First-principles data

At the DFT-PBE level, a neutral aluminum vacancy ($\mathrm{V_{Al}}$) in rhombohedral AlInCdO$_4$ (R3m) (28-atom simulation cell) shows a mean outward relaxation of the nearest neighbours around the defect of 0.210 Å and a maximum atomic displacement in the host lattice of 0.290 Å.

According to DFT (LDA), a neutral oxygen vacancy ($\mathrm{V_{O}}$) in rhombohedral HfMnO$_3$ (R3c) (40-atom simulation cell) has a mean outward relaxation of the nearest neighbours around the defect of -0.056 Å and a maximum atomic displacement in the host lattice of 0.102 Å.

At the PBE+D3(BJ) level, a neutral sulfur-on-tin antisite defect ($\mathrm{S_{Sn}}$) in trigonal Sn$_2$TiS$_6$ (P$\bar{3}$m1) (36-atom simulation cell) shows a mean outward relaxation of the nearest neighbours around the defect of -0.102 Å.

At the DFT (r2SCAN) level, a neutral silicon vacancy ($\mathrm{V_{Si}}$) (site 3 of 4) in trigonal GeSi$_4$C (P3m1) (24-atom simulation cell) shows a mean outward relaxation of the nearest neighbours around the defect of 0.273 Å and a maximum atomic displacement in the host lattice of 0.470 Å.

According to DFT-PBE, a neutral germanium vacancy ($\mathrm{V_{Ge}}$) (next to 2 Ge and 2 Si) in triclinic Si$_4$Ge$_3$Sn (P1) (32-atom simulation cell) (remark: doubtful: a label or description may not fit the structure that was computed) has a mean outward relaxation of the nearest neighbours around the defect of -0.639 Å and a maximum atomic displacement in the host lattice of 2.224 Å.

According to DFT-PBE, a neutral Te-on-Sn antisite (3-fold site) in Sn2GeSTe2 (P3m1) (24-atom cell) has a mean outward relaxation of the nearest neighbours around the defect of 0.437 Å and a maximum atomic displacement in the host lattice of 0.529 Å.

According to DFT-PBE, a neutral oxygen vacancy ($\mathrm{V_{O}}$) (site 2 of 8) in triclinic SiO$_2$ (P1) (24-atom simulation cell) has a mean outward relaxation of the nearest neighbours around the defect of -0.238 Å and a maximum atomic displacement in the host lattice of 0.355 Å.

According to DFT (r2SCAN), a neutral scandium-on-magnesium antisite defect ($\mathrm{Sc_{Mg}}$) in cubic Sc$_2$MgS$_4$ (Fd$\bar{3}$m) (28-atom simulation cell) has a mean outward relaxation of the nearest neighbours around the defect of 0.002 Å and a maximum atomic displacement in the host lattice of 0.046 Å.

According to r2SCAN+rVV10, a neutral tellurium vacancy ($\mathrm{V_{Te}}$) (site 2 of 4) in monoclinic MoW$_3$Se$_4$Te$_4$ (Pm) (24-atom simulation cell) has a mean outward relaxation of the nearest neighbours around the defect of -0.064 Å and a maximum atomic displacement in the host lattice of 0.100 Å.

According to DFT-PBE, a neutral tungsten-on-titanium antisite defect ($\mathrm{W_{Ti}}$) in trigonal WTiN (P31m) (27-atom simulation cell) has a mean outward relaxation of the nearest neighbours around the defect of 0.016 Å and a maximum atomic displacement in the host lattice of 0.033 Å.

According to DFT-PBEsol, a neutral carbon-on-germanium antisite defect ($\mathrm{C_{Ge}}$) in trigonal GeSi$_2$C$_2$Sn (P3m1) (24-atom simulation cell) has a mean outward relaxation of the nearest neighbours around the defect of -0.250 Å and a maximum atomic displacement in the host lattice of 0.276 Å.

At the DFT-PBEsol level, a neutral silicon-on-molybdenum antisite defect ($\mathrm{Si_{Mo}}$) in A15 Mo$_3$Si (Pm$\bar{3}$n) (32-atom simulation cell) shows a mean outward relaxation of the nearest neighbours around the defect of -0.009 Å and a maximum atomic displacement in the host lattice of 0.067 Å.

At the DFT (r2SCAN) level, a neutral silver-on-gold antisite defect ($\mathrm{Ag_{Au}}$) (next to 6 Ag and 6 Au) in monoclinic In$_2$Ag$_3$Au$_3$ (P2) (32-atom simulation cell) shows a mean outward relaxation of the nearest neighbours around the defect of -0.003 Å and a maximum atomic displacement in the host lattice of 0.028 Å.

According to r2SCAN+D3(BJ), a neutral selenium-on-tin antisite defect ($\mathrm{Se_{Sn}}$) in trigonal SnHfSSe$_3$ (P3m1) (24-atom simulation cell) has a mean outward relaxation of the nearest neighbours around the defect of -0.010 Å and a maximum atomic displacement in the host lattice of 0.049 Å.

At the DFT-PBE level, a neutral carbon vacancy ($\mathrm{V_{C}}$) in trigonal Nb$_2$C (P$\bar{3}$m1) (27-atom simulation cell) shows a mean outward relaxation of the nearest neighbours around the defect of 0.061 Å and a maximum atomic displacement in the host lattice of 0.062 Å.

According to DFT (LDA), a neutral Y-on-Ta antisite (site 2 of 2) in LaYTa2O8 (C2) (24-atom cell) has a mean outward relaxation of the nearest neighbours around the defect of 0.261 Å and a maximum atomic displacement in the host lattice of 0.360 Å.

At the DFT-PBE level, a neutral germanium vacancy ($\mathrm{V_{Ge}}$) (site 1 of 5) in triclinic Ge$_5$Si$_9$ (P1) (28-atom simulation cell) shows a mean outward relaxation of the nearest neighbours around the defect of -0.385 Å and a maximum atomic displacement in the host lattice of 1.052 Å.

At the PBE+D3(BJ) level, a neutral selenium vacancy ($\mathrm{V_{Se}}$) (site 5 of 5) in trigonal Ga$_8$Se$_5$S$_3$ (P3m1) (48-atom simulation cell) shows a mean outward relaxation of the nearest neighbours around the defect of -0.369 Å and a maximum atomic displacement in the host lattice of 0.375 Å.

At the DFT-PBE level, a neutral hafnium-on-titanium antisite defect ($\mathrm{Hf_{Ti}}$) in orthorhombic TiHfSi$_4$ (Amm2) (30-atom simulation cell) shows a mean outward relaxation of the nearest neighbours around the defect of 0.047 Å and a maximum atomic displacement in the host lattice of 0.062 Å.

At the DFT-PBE level, a neutral monovacancy ($\mathrm{V_{Te}}$) in Te-I (27-atom simulation cell) shows a mean outward relaxation of the nearest neighbours around the defect of -0.071 Å and a maximum atomic displacement in the host lattice of 0.202 Å.

At the rVV10 level, a neutral selenium vacancy ($\mathrm{V_{Se}}$) (site 1 of 5) in trigonal Mo$_2$W$_2$S$_3$Se$_5$ (P3m1) (36-atom simulation cell) shows a mean outward relaxation of the nearest neighbours around the defect of -0.021 Å and a maximum atomic displacement in the host lattice of 0.065 Å.

According to DFT-PBEsol, a neutral ruthenium-on-copper antisite defect ($\mathrm{Ru_{Cu}}$) in tetragonal Al$_4$CuRu (I422) (24-atom simulation cell) has a mean outward relaxation of the nearest neighbours around the defect of 0.003 Å and a maximum atomic displacement in the host lattice of 0.077 Å.

At the DFT-PBEsol level, a neutral oxygen vacancy ($\mathrm{V_{O}}$) (next to 2 Al and 1 Ga) in monoclinic AlGaNa$_2$O$_4$ (C2/m) (32-atom simulation cell) shows a mean outward relaxation of the nearest neighbours around the defect of -0.030 Å and a maximum atomic displacement in the host lattice of 0.327 Å.

At the DFT (r2SCAN) level, a neutral Li vacancy (site 2 of 2) in hexagonal LiO (P63/mmc) (32-atom cell) shows a mean outward relaxation of the nearest neighbours around the defect of 0.012 Å and a maximum atomic displacement in the host lattice of 0.092 Å.